Calculated properties

Compound; Symmetry; System; Functional; Remark; Result
HfGeSi2O8; I-4m2; -; GGA-PBEsol; -; hole effective mass (harmonic mean over directions) 1.958 mₑ
Ti5Ge3; P63/mcm; (11-20) biaxial strain, ε = -3%; GGA-PBEsol; doubtful: the average over energy may be far from the value at the Fermi level itself, and can even change the other way; electronic density of states near the Fermi level (within about 0.4 eV) 0.672 states/eV per atom
ordered SrTi0.5Zr0.5O3; P4/mmm; -; GGA-PBE; -; V/N 13.3 Å^3/atom
ordered Ga0.875Al0.125N; Cm; uniaxially strained by -1% along [010]; GGA-PBE; -; V/N 11.6 Å^3/atom